Calculated properties

Task: estimate the PBEsol result for a neutral Ni vacancy in ScPtPdNi (Pmmm) (32-atom cell, from the pure elements).
Answer: defect formation energy 1.4 eV

Q: What does r2SCAN give for Ir4Sn3Pb (Imm2)?
A: The formation energy per atom is -0.2 eV/atom.

Task: estimate the HSE12 result for the (001) surface of IrBiTe (P213) (13.0 Å film).
Answer: ionisation energy 5.0 eV

Task: estimate the PBEsol result for a Lu$_{\mathrm{W}}$ center in 2H-WSe$_{2}$ (site fraction 1/8) (remark: doubtful).
Answer: total spin moment per cell 0.051 Bohr magnetons and largest atomic spin magnetic moment 0.011 Bohr magnetons